Crystal & Symmetry & Functional & Result \\
\hline
PtSeS & P3m1 & r2SCAN+rVV10 & bulk over shear modulus 1.46; longitudinal sound speed 3.31 km/s; transverse sound speed 1.98 km/s; mean sound speed 2.19 km/s; Debye temperature 241 K; minimum lattice thermal conductivity 0.55 W/(m K) \\
Ru5Al4Sn & P4/mmm & r²SCAN & nearest neighbours (Ru–Al) 2.59 Å; nearest neighbours (Ru–Sn) 2.70 Å \\